DFT results

When LiOsCl6 (space group C2/m) is calculated with r2SCAN+rVV10, the largest local spin moment inside an integration sphere is 1.57 μB.

When Y2Si3 (space group Imm2) is calculated with r2SCAN, the ΔE_f is -0.67 eV/atom.

We ran r2SCAN+rVV10 on PdSn4S3 (space group Pm) and found that its DOS at E_F is 0.16 per eV per atom.

When SrCaSb (space group I4/mmm) is calculated with r2SCAN+rVV10, the B/G is 1.29, the longitudinal wave velocity is 4.28 km s⁻¹, the shear wave velocity is 2.64 km s⁻¹, the mean sound speed is 2.91 km s⁻¹, the Debye temp. is 268 K and the κ_ph,min is 0.51 W m-1 K-1.

We ran GW (G0W0@r2SCAN) on Bi2SnSe4 (space group R-3m) and found that its theoretical E_g is 0.78 eV.

We ran r2SCAN on Fe2Al (space group I4/mmm) and found that its λ at the reflectance dip is 560 nm and its R at the reflectance dip is 49 %.

When Sr3(BO3)2 (strontium orthoborate) (space group R-3c) is calculated with r2SCAN, the band gap pressure coefficient is 93.5 meV/GPa, the theoretical ∂E_g/∂(ln V) is -6.51 eV, the theoretical derivative of the smallest direct gap with respect to ln V is -7.00 eV and the bulk modulus is 69.6 GPa.

We ran r2SCAN+SOC on C13H15AlN2 (space group P-1) and found that its magnitude of the valence-band spin splitting is 0.00 meV, its k-linear spin-splitting coefficient of the valence band is 0.00 eV Å, its conduction-band spin splitting is 0.00 meV and its coefficient α of the linear-in-k spin splitting in the conduction band is 0.00 eV Å.